low-density amorphous InGaZnO4 (5.53 g/cm³), O atom (bonded to 2 In and 1 Zn; 2.02 Å from the defect) at an O vacancy (charge 0; the missing O was bonded to 3 In and 1 Zn; nearest metals In at 1.7 Å, Zn at 2.0 Å, In at 2.5 Å, In at 2.9 Å and In at 2.9 Å); DFT-r2SCAN (remark: such values missed their lab check; a learned potential made the glass); ¹⁷O quadrupole coupling constant (C_Q) 4.56 MHz; EFG asymmetry parameter η 0.70